mTASK predicts that Sc2GeTe4 in C2/m has a calculated band gap of 0.70 eV. DD-r2SCANH predicts that Ca2SnTe3 in P-3m1, #164 has a calculated band gap of 1.96 eV. HSE06 predicts that BeZn2CdS4 in P-42m, #111 has a calculated band gap of 3.35 eV. HSE06 predicts that Si2S3 in R-3m, #166 has a calculated band gap of 0.00 eV.